compound & symmetry & case & method & remark & substitutional energy [eV] \\
\hline
Na2Nb4O11 & C2/m & Cu substituting for Na, 1 in 4 & optB88-vdW & doubtful: it includes the strain energy of another functional's geometry & 3.36 \\
zinc-blende gallium(III) arsenide & F-43m & substitutional Te on the As site (Te_As), 1 of 16 replaced & PET-OMat-S (machine-learned potential) & - & 0.32 \\
C6 Li1 & P6/mmm & substitutional Cu on the Li site (Cu_Li), -3% (0001) epitaxial strain, dopant fraction 1/6 & SevenNet-l3i5 (machine-learned potential) & - & 1.90 \\
C1 Si7 & P-43m & substitutional Li on the Si site (Li_Si) (next to 1 C), 1 of 28 replaced & PET-MAD-S 1.6 (machine-learned potential) & - & 0.76 \\